Computed values

| formula | system | theory | remark | result |
|---|---|---|---|---|
| AlBr* dissociation to Al* and Br* on Al-terminated Al3Ta(110) | - | harmonic transition-state theory on r2SCAN+rVV10//rev-vdW-DF2 | the same calculation in rev-vdW-DF2 missed its lab check on barriers; the surface itself rearranges; the saddle is mainly another motion than the bond's breaking | log10 of the forward rate coefficient in s⁻¹ at 200 °C 11.2; log10 of the forward rate coefficient in s⁻¹ at 300 °C 11.4; log10 of the forward rate coefficient in s⁻¹ at 400 °C 11.6 |
| elementary step CH2C(CH)OH* + * → CH2C(CH)O* + H* on Ru(10-11) | - | harmonic transition-state theory on optB88-vdW//rev-vdW-DF2 | the same calculation in rev-vdW-DF2 missed its lab check on barriers | log10 of the forward rate coefficient in s⁻¹ at 200 °C 6.7; log10 of the forward rate coefficient in s⁻¹ at 300 °C 7.8; log10 of the forward rate coefficient in s⁻¹ at 400 °C 8.6; log10 of the reverse reaction rate per site in s⁻¹ at unit coverages and 300 °C 2.9 |
| NCCN(ads) → 2 CN(ads) on Ir(211) | - | harmonic transition-state theory on r2SCAN+rVV10//rev-vdW-DF2 | the same calculation in rev-vdW-DF2 missed its lab check on barriers | log10 of the forward rate coefficient in s⁻¹ at 200 °C 8.7; log10 of the forward rate coefficient in s⁻¹ at 300 °C 9.6; log10 of the forward rate coefficient in s⁻¹ at 400 °C 10.2; log10 of the reverse reaction rate per site in s⁻¹ at unit coverages and 300 °C -4.6 |
| the reaction Al(CH3)3* + WCl5* → Al(CH3)3Cl* + WCl4* on W(110) | - | harmonic transition-state theory on RPBE//rev-vdW-DF2 | only an estimate, as no saddle converged | log10 of the site-normalized forward rate constant in s⁻¹ at unit coverages, 200 °C 10.2; log10 of the site-normalized forward rate constant in s⁻¹ at unit coverages, 300 °C 10.8; log10 of the site-normalized forward rate constant in s⁻¹ at unit coverages, 400 °C 11.2 |
| the reaction Mo(CO)2(NO)* → Mo(CO)(NO)* + CO* on Mo(110) | - | harmonic transition-state theory on r2SCAN+rVV10//rev-vdW-DF2 | the same calculation in rev-vdW-DF2 missed its lab check on barriers; the barrier may be far too high, as the path may not begin at the reactant's lowest pose | log10 of the forward rate coefficient in s⁻¹ at 200 °C 7.3; log10 of the forward rate coefficient in s⁻¹ at 300 °C 8.3; log10 of the forward rate coefficient in s⁻¹ at 400 °C 9.1; log10 of the reverse reaction rate per site in s⁻¹ at unit coverages and 300 °C 8.0 |
| elementary step SiIOC(CH3)(CHC(CH3)(O))* → acac* + SiI* over the Co/Si-terminated CoSi(100) slab | acac: acetylacetonate | harmonic transition-state theory on r2SCAN+rVV10//rev-vdW-DF2 | the same calculation in rev-vdW-DF2 missed its lab check on barriers; close to its periodic image, so may depend on the cell's size; the saddle has no imaginary mode on a rigid slab; the barrier may be too low, as DFT didn't follow the whole path; the slab's lower magnetic state isn't used | log10 of the forward rate coefficient in s⁻¹ at 200 °C 2.0; log10 of the forward rate coefficient in s⁻¹ at 300 °C 3.9; log10 of the forward rate coefficient in s⁻¹ at 400 °C 5.3 |
| reaction Si2* → 2 Si* on Si-terminated PtSi(011) (axes b < a < c) | - | harmonic transition-state theory on optB88-vdW//rev-vdW-DF2 | the same calculation in rev-vdW-DF2 missed its lab check on barriers | log10 of the forward rate coefficient in s⁻¹ at 200 °C 6.8; log10 of the forward rate coefficient in s⁻¹ at 300 °C 7.9; log10 of the forward rate coefficient in s⁻¹ at 400 °C 8.6; log10 of the reverse reaction rate per site in s⁻¹ at unit coverages and 300 °C 10.1 |
| the reaction CH3C(CH3)OH* → CH3C(CH2)OH* + H* on Co(0001) | - | harmonic transition-state theory on optB88-vdW//rev-vdW-DF2 | the same calculation in rev-vdW-DF2 missed its lab check on barriers | log10 of the forward rate coefficient in s⁻¹ at 200 °C 8.4; log10 of the forward rate coefficient in s⁻¹ at 300 °C 9.2; log10 of the forward rate coefficient in s⁻¹ at 400 °C 9.7; log10 of the reverse reaction rate per site in s⁻¹ at unit coverages and 300 °C 4.8 |